Calculated properties

Compound; System; Functional; Zero-point correction to the activation barrier (from the adsorbed state) [eV]; Zero-point correction to the transition-state energy (relative to the separated reactants) [eV]; Zero-point correction to the adsorption energy before reaction [eV]; Zero-point correction to the reaction energy (from the separated reactants to the product) [eV]
otherwise H-covered Si(001)-2×1 with rebonded SB steps; reaction PH3(g) → PH2* + H* (dissociative adsorption) at the two atoms of the upper terrace's last dimer (bare Si and bare Si), 4.73 nm² cell; r²SCAN+rVV10; -0.10; 0.00; 0.10; 0.05